Simulation summary

With DFT-r2SCAN, we obtain for rhombohedral Ir2PdSn4 in R-3m, no. 166 an absorption of a small sphere in water (400 to 700 nm) of 15 μm²/μm³ and an absorption of a small sphere in water (700 to 1350 nm) of 6.6 μm²/μm³.

Calculations on NbCuZn in I4mm with DFT-r2SCAN yield an absorption of a small sphere in water (400 to 700 nm) of 14 μm²/μm³ and an absorption of a small sphere in water (700 to 1350 nm) of 6.4 μm²/μm³.

Calculations on hexagonal EuYbSi4N7 in P63mc, no. 186 with DFT-r2SCAN yield an absorption of a small sphere in water (400 to 700 nm) of 1.1 μm²/μm³ and an absorption of a small sphere in water (700 to 1350 nm) of 0.21 μm²/μm³.

With DFT-r2SCAN, we obtain for monoclinic MgAg8Al2 in C2/m, no. 12 an absorption of a small sphere in water (400 to 700 nm) of 21 μm²/μm³ and an absorption of a small sphere in water (700 to 1350 nm) of 2.0 μm²/μm³.

Calculations on tetragonal Fe2Pd3Cu in P4/mmm, no. 123 with DFT-r2SCAN yield an absorption of a small sphere in water (400 to 700 nm) of 15 μm²/μm³ and an absorption of a small sphere in water (700 to 1350 nm) of 5.0 μm²/μm³.

Calculations on HfZrRh in P4/nmm with DFT-r2SCAN yield an absorption of a small sphere in water (400 to 700 nm) of 13 μm²/μm³ and an absorption of a small sphere in water (700 to 1350 nm) of 5.1 μm²/μm³.

With DFT-r2SCAN, we obtain for tetragonal HfTi2Ga in P4/mmm, no. 123 an absorption of a small sphere in water (400 to 700 nm) of 15 μm²/μm³ and an absorption of a small sphere in water (700 to 1350 nm) of 4.4 μm²/μm³.

Calculations on hexagonal V4ZnC2As in P-6m2, no. 187 with DFT-r2SCAN yield an absorption of a small sphere in water (400 to 700 nm) of 16 μm²/μm³ and an absorption of a small sphere in water (700 to 1350 nm) of 4.2 μm²/μm³.

With DFT-r2SCAN, we obtain for monoclinic Ca2Ir2Ge2C in C2/m, no. 12 an absorption of a small sphere in water (400 to 700 nm) of 16 μm²/μm³ and an absorption of a small sphere in water (700 to 1350 nm) of 7.7 μm²/μm³.

With DFT-r2SCAN, we obtain for orthorhombic PdCuZn2 in Pmmn, no. 59 an absorption of a small sphere in water (400 to 700 nm) of 30 μm²/μm³ and an absorption of a small sphere in water (700 to 1350 nm) of 1.9 μm²/μm³.

Calculations on Ca2MgPd4Sb3 in P-4m2 with DFT-r2SCAN yield an absorption of a small sphere in water (400 to 700 nm) of 26 μm²/μm³ and an absorption of a small sphere in water (700 to 1350 nm) of 8.5 μm²/μm³.

Calculations on La2RhPt3Al4 in P-4m2 with DFT-r2SCAN yield an absorption of a small sphere in water (400 to 700 nm) of 22 μm²/μm³ and an absorption of a small sphere in water (700 to 1350 nm) of 5.7 μm²/μm³.

Calculations on tetragonal TaMoGa in I4mm, no. 107 with DFT-r2SCAN yield an absorption of a small sphere in water (400 to 700 nm) of 8.7 μm²/μm³ and an absorption of a small sphere in water (700 to 1350 nm) of 3.1 μm²/μm³.

With DFT-r2SCAN, we obtain for tetragonal Sc5Ru4Zn in P4/mmm, no. 123 an absorption of a small sphere in water (400 to 700 nm) of 15 μm²/μm³ and an absorption of a small sphere in water (700 to 1350 nm) of 9.7 μm²/μm³.

With DFT-r2SCAN, we obtain for cubic Mn3Ni in Fm-3m, no. 225 an absorption of a small sphere in water (400 to 700 nm) of 12 μm²/μm³ and an absorption of a small sphere in water (700 to 1350 nm) of 9.8 μm²/μm³.

With DFT-r2SCAN, we obtain for monoclinic Sc6GeSi2Se3 in C2/m, no. 12 an absorption of a small sphere in water (400 to 700 nm) of 17 μm²/μm³ and an absorption of a small sphere in water (700 to 1350 nm) of 5.7 μm²/μm³.